DFT results

According to r2SCAN-D4/SMD//B3LYP-D4 with no outer waters, the aqueous conversion of [Ga(NH3)2(OH)(H2O)3]²⁺ (octahedral, singlet) to [Ga(NH3)2(OH)(H2O)2]²⁺ (trigonal bipyramidal, singlet) (reaction balanced with liquid water) (remark: not checked against measurements) has a standard Gibbs energy change at 25 °C of 5.1 kJ/mol. According to r2SCAN meta-GGA, an In atom (bonded to 5 O; 3.65 Å from the defect) at an O vacancy (charge 0; the missing O was bonded to 3 In; nearest metals In at 1.9 Å, In at 2.0 Å, In at 3.0 Å, Zn at 3.3 Å and In at 3.6 Å) in amorphous InGaZnO4 of low density (4.75 g/cm³) (remark: not checked against measurements; a learned potential made the glass; with the core hole its sign may differ) has an initial-state In 1s binding-energy shift (relative to its element's mean in the defect-free film) of -0.21 eV and an initial-state In 1s binding-energy shift (relative to the same atom without the defect) of -0.13 eV. At the RPBE//rev-vdW-DF2 level, CH3 adsorbed on Al-terminated θ-CuAl2(001) precovered with 15.7 Al per nm² (1.46 nm² cell) (remark: the same calculation in rev-vdW-DF2 missed its lab check on clean surfaces) shows an adsorption energy (negative if bound) of -2.12 eV and a change in adsorption energy from the clean surface (positive if weaker) of -0.17 eV. At the r2SCAN+rVV10//rev-vdW-DF2 level, COH* → CO* + H* on Co/Si-terminated CoSi2(110) (remark: the same calculation in rev-vdW-DF2 missed its lab check) shows an activation barrier from the adsorbed reactant of 0.68 eV. At the LDA on PBEsol geometries level, silicon atoms randomly occupying ruthenium lattice sites in Ru2Si in Pnma (concentration 9% on the ruthenium sublattice, 6.2 per 100 sites overall) shows a density of states at the Fermi level of 0.67 states/(eV atom). According to HSE06 hybrid DFT, magnesium replacing silicon next to nitrogen replacing oxygen in quartz (SiO2) in P3221 (charge +2, spin 1/2, about C1 symmetry, nucleus: Si with 4 O at 1.59 to 1.70 Å, 2.71 Å from the atom with the most spin) (remark: the isotropic part lacks core polarization) has an isotropic ²⁹Si hyperfine coupling a of -15.1 MHz and an axial ²⁹Si hyperfine coupling b (A∥ = a + 2b) of -1.72 MHz. At the RPA@PBEsol//r2SCAN+rVV10 level, the reaction Cl(surface) + HF(g) → F(surface) + HCl(g) on Si(100)-(2×1) passivated with one Cl per dimer atom, in which 6.8 Cl/nm² have been swapped for F (surface unit cell of 1.18 nm²) (remark: r2SCAN+rVV10 missed its lab check on metals) shows a mean reaction energy (from zero up to this coverage) of -0.15 eV. According to PBE0-D3(BJ)//ωB97X-D3(BJ), W(CO)3(PH3)(g) dissociating to W(CO)3(g) and PH3(g) (remark: not checked against measurements) has a bond dissociation energy at 0 K of 1.64 eV. At the RPBE + Boltzmann transport level, rock-salt SnAs in Fm-3m (remark: the same calculation in r2SCAN missed its lab check; the phonons aren't converged) shows a phonon-limited resistivity at 295 K of 11.5 μΩ cm, a phonon-limited resistivity at 373 K of 14.6 μΩ cm and a phonon-limited resistivity at 673 K of 26.7 μΩ cm. According to HSE06 hybrid DFT, tungsten replacing hafnium in monoclinic HfO2 in P21/c (charge +1, spin 1/2, about C1 symmetry, nucleus: Hf with 7 O at 2.04 to 2.23 Å, 3.42 Å from the atom with the most spin) (remark: hardly checked against measurements for such a metal; the isotropic part lacks core polarization) has a principal ¹⁷⁷Hf hyperfine value (smallest in size) of 25.0 MHz, a principal ¹⁷⁷Hf hyperfine value (middle in size) of 25.8 MHz and a principal ¹⁷⁷Hf hyperfine value (largest in size) of 28.4 MHz. According to r2SCAN+rVV10, RuCp2 adsorbed on β-Si3N4(0001) with 6.0 F and 6.0 NH per nm² (molecular adsorption, coverage 0.67 nm⁻²) has a shortest nonbonded distance from adsorbate H to surface H of 2.05 Å and a largest change in Ru-C bond length on adsorption of -0.014 Å. According to rev-vdW-DF2, Ru(PF3)5 adsorbed on Ru(0001) precovered with 3.8 N per nm² (1.59 nm² cell) has a net Bader charge on the adsorbate of -0.07 e, a work function change on adsorption of -0.23 eV and a highest harmonic wavenumber of the adsorbate of 909 cm-1. According to PBEsol on HSE06 geometries, sodium replacing gallium in wurtzite GaN in P63mc (charge +1, spin 3/2, about C3v symmetry, nucleus: Ga with 4 N at 1.92 to 1.96 Å, 1.96 Å from the atom with the most spin, mean of 3 alike) (remark: the isotropic part lacks core polarization) has an isotropic ⁶⁹Ga hyperfine coupling a of -24.5 MHz and an axial ⁶⁹Ga hyperfine coupling b (A∥ = a + 2b) of 0.90 MHz. According to RPBE//rev-vdW-DF2, the reaction SiHI* → SiI* + H* on Si-terminated ZrSi2(021) (axes c < a < b) has an activation barrier from the adsorbed reactant of 0.24 eV. According to r2SCAN meta-GGA, a Zn atom (neighbours O at 1.89, 1.93, 2.01 and 2.01 Å; nearest metal Ga at 2.81 Å; 4.57 Å from the defect) at an O vacancy (charge +1; the missing O was bonded to 2 Ga and 1 Zn; nearest metals Ga at 1.7 Å, Ga at 1.8 Å, Zn at 2.6 Å, Zn at 3.2 Å and Ga at 3.3 Å) in amorphous In-Ga-Zn oxide (In:Ga:Zn = 1:3:6) (remark: not checked against measurements; a learned potential made the glass; the isotropic part lacks core polarization; this form is never the stable one in HSE06) has an isotropic ⁶⁷Zn hyperfine coupling of 6.9 MHz, a principal ⁶⁷Zn hyperfine value (smallest in size) of 6.2 MHz, a principal ⁶⁷Zn hyperfine value (middle in size) of 6.3 MHz and a principal ⁶⁷Zn hyperfine value (largest in size) of 8.4 MHz. At the r2SCAN meta-GGA level, an O atom (bonded to 2 Ga and 1 Zn; 3.11 Å from the defect) at an O vacancy (charge +2; the missing O was bonded to 2 In and 1 Ga; nearest metals In at 2.2 Å, Ga at 2.9 Å, Zn at 3.2 Å, In at 3.4 Å and Ga at 3.8 Å) in amorphous In-Ga-Zn oxide (In:Ga:Zn = 2:1:1) (remark: not checked against measurements; a learned potential made the glass; without the cell's charged background, about 0.2 eV higher per unit of positive charge; with the core hole its sign may differ) shows an initial-state O 1s binding-energy shift (relative to its element's mean in the defect-free film) of 0.69 eV and an initial-state O 1s binding-energy shift (relative to the same atom without the defect) of 0.33 eV. According to B3LYP-D4/C-PCM, the fifth transition state in the aqueous cleavage of the Si-N bond of SiF3-N(SiH3)2 (a cluster model of silicon nitride) by NH2O⁻ (3 further explicit waters, etchant at 1 mol/L, associative path; at this point: H transfer) has a Si-N distance (bond to the leaving group) of 1.958 Å and a magnitude of the imaginary frequency of 1072 cm-1. According to r2SCAN meta-GGA, an O atom (bonded to 3 Ga; 3.95 Å from the defect) at interstitial H (charge -1; as H on metal; nearest metals Ga at 1.5 Å, Ga at 1.9 Å, Ga at 2.9 Å, Ga at 3.2 Å and Ga at 3.3 Å) in a-Ga2O3 (remark: such values missed their lab check; a learned potential made the glass; usually not the lowest form at this charge) has a quadrupole coupling C_Q of ¹⁷O of 5.93 MHz and a field-gradient asymmetry η of 0.38. According to r2SCAN meta-GGA, a Ga atom (neighbours O at 1.88, 1.92, 1.92, 1.99 and 2.00 Å; nearest metal Ga at 2.72 Å; 3.74 Å from the defect) at an O vacancy (charge +1; the missing O was bonded to 2 Ga and 1 Zn; nearest metals Ga at 1.9 Å, Ga at 2.0 Å, Zn at 2.5 Å, Ga at 3.0 Å and Ga at 3.2 Å) in amorphous gallium-zinc oxide (5:1 Ga:Zn) (remark: not checked against measurements; a learned potential made the glass; this method's Ga and In couplings were 30 to 70% too small in two measured radicals; the isotropic part lacks core polarization; this form is never the stable one in HSE06) has an isotropic ⁶⁹Ga hyperfine coupling of 34.5 MHz, a principal ⁶⁹Ga hyperfine value (smallest in size) of 33.3 MHz, a principal ⁶⁹Ga hyperfine value (middle in size) of 33.6 MHz and a principal ⁶⁹Ga hyperfine value (largest in size) of 36.5 MHz. At the ωB97X-D3(BJ) level, gaseous TaO2I⁺ (doublet, cation of: iododioxotantalum) shows a zero-point energy of 0.173 eV. According to DD-PBE0 on r2SCAN geometries, an excess Bi atom in non-crystalline SiO2 (-1 charge state, Fermi level at the middle of the gap, averaged over supercells using the most stable site in each) (remark: not checked against measurements; a learned potential made the glass) has a solution energy (against a free Bi atom) of 3.44 eV. According to HSE06 hybrid DFT, an In dangling bond (backed by two P and one O) near the interface of Al2O3 on In-terminated InP(001) (0.4 Å into the InP from interface 1, the upper cation-terminated (001) face of InP against Al2O3) (remark: one site in one model) has a net spin moment (charge state +1) of 0.00 μB, a length of the In atom's shortest bond, to O (charge state +1) of 2.072 Å and an intrinsic atomic orbital (IAO) charge of the In atom (charge state +1) of 0.74 e. According to RPBE//rev-vdW-DF2, Zn(C2H5)2F* dissociation into Zn(C2H5)F* and C2H5* on Mo(110) (remark: a bond is so stretched that an adsorbate may be little more than its pieces; only an estimate, as no saddle converged) has an activation barrier from the adsorbed reactant of 0.12 eV. According to r2SCAN meta-GGA, the Σ29 (423)[11-2] symmetric tilt grain boundary in diamond-cubic Ge (remark: a lower structure may exist; may depend on the cell's size) has a shortest Ge-Ge distance of 2.37 Å. At the RPBE level, Ga diffusion in bulk fcc Al (remark: the same calculation in r2SCAN missed its lab check) shows an activation energy including any defect formation of 1.17 eV. According to r2SCAN meta-GGA, Ni substituting for Al at the coincidence interface of NiAl(110) with Si-terminated 3C-SiC(111) (one antisite atom per 1.16 nm², matched at 10:14 surface cells, rotated by 10.9°, SiC strained by 1.4% and -0.6%) (remark: not checked against measurements; an idealized interface, with no sites tried inside the SiC; includes a transfer of charge that parted faces wouldn't have) has a free-surface segregation energy from a substitutional site in bulk NiAl (negative if bound) (antisite atom on the SiC fracture surface) of 1.65 eV. According to ωB97X-D3(BJ), gaseous WO2Cl⁻ (singlet, anion of: chlorodioxotungsten) has a Hirshfeld charge on the W atom of 0.21 e, a Hirshfeld charge on each O atom of -0.46 e and a Hirshfeld charge on the Cl atom of -0.29 e. At the transition-state theory on r2SCAN+rVV10 level, the reaction HfCp2Cl2 → Hf(C5H5)2Cl* + Cl* (HfCp2Cl2 = dichlorobis(cyclopentadienyl)hafnium) at a full inhibitor layer of acetic acid (bound by AcOH → C2H3O2* + ½ H2; 7.4 per nm²) on clean W(110) (1.48 nm² periodic slab, gas held at 10 Pa) (remark: not checked against measurements; from a constrained structure, not a true saddle; with estimated vibrations) shows a log10 of the prefactor of the reaction from the adsorbed state in s⁻¹ (250 °C) of 12.0 and a log10 of the rate constant of the reaction from the adsorbed state in s⁻¹ (250 °C) of -50.6. At the r2SCAN meta-GGA level, an O atom (bonded to 2 Ga and 2 Zn; 3.73 Å from the defect) at interstitial H (charge -1; as a hydroxyl; nearest metals Zn at 2.5 Å, Zn at 2.6 Å, Ga at 2.9 Å, In at 3.4 Å and Ga at 3.5 Å) in non-crystalline In–Ga–Zn oxide with [In]:[Ga]:[Zn] = 1:1:2 (remark: such values missed their lab check; a learned potential made the glass; metals trap two of the electrons, and in HSE06 such forms are almost never as stable as charge +1) shows a quadrupole coupling C_Q of ¹⁷O of -1.90 MHz and a field-gradient asymmetry η of 0.34. At the r2SCAN meta-GGA level, an O atom (bonded to 3 In and 1 Ga; 2.09 Å from the defect) at interstitial H (charge -1; as a hydroxyl; nearest metals Zn at 2.5 Å, In at 2.6 Å, In at 2.6 Å, Ga at 2.7 Å and Zn at 2.9 Å) in amorphous In-Ga-Zn oxide (In:Ga:Zn = 5:1:6) (remark: not checked against measurements; a learned potential made the glass; it may ionize in a larger cell; metals trap two of the electrons, and in HSE06 such forms are almost never as stable as charge +1; without the cell's charged background, about 0.2 eV higher per unit of positive charge; with the core hole its sign may differ) shows an initial-state O 1s binding-energy shift (relative to its element's mean in the defect-free film) of 0.14 eV and an initial-state O 1s binding-energy shift (relative to the same atom without the defect) of -0.30 eV. According to harmonic transition-state theory on optB88-vdW//rev-vdW-DF2, the Rh(C2H5)Cl2 + H → RhCl2 + C2H6 reaction with all species adsorbed on Rh(111) (remark: the same calculation in rev-vdW-DF2 missed its lab check on barriers) has a log10 of the forward rate constant in s⁻¹ (200 °C, per site at unit coverages) of 4.3, a log10 of the forward rate constant in s⁻¹ (300 °C, per site at unit coverages) of 5.9, a log10 of the forward rate constant in s⁻¹ (400 °C, per site at unit coverages) of 7.0 and a log10 of the backward rate constant in s⁻¹ (300 °C, per site at unit coverages) of 4.0. According to HSE06 on r2SCAN geometries, an H atom (neighbours In at 1.70 Å (which has 4 O), In at 2.03 Å (4 O); nearest O at 2.30 and 2.52 Å) at an O vacancy holding one H (charge -1; as H on metal; the missing O was bonded to 4 In; nearest metals Ga at 1.6 Å, In at 2.2 Å, In at 2.3 Å, In at 2.6 Å and In at 3.7 Å) in amorphous In-Ga oxide (In:Ga = 3:1) (remark: such values missed their lab check, which had only other elements; a learned potential made the glass; it may ionize in a larger cell; metals trap two of the electrons, and in HSE06 such forms are almost never as stable as charge +1) has a quadrupole coupling C_Q of ²H of 0.085 MHz and a field-gradient asymmetry η of 0.15.